[GW (G0W0@PBE)] GeSiO4 (Cmmm), -2.4% uniaxial strain along [100]: calculated direct band gap = 5.216 eV
[PBE0@PBE] LuRbAsI (R3m), at a pressure of 4 GPa: calculated direct band gap = 3.209 eV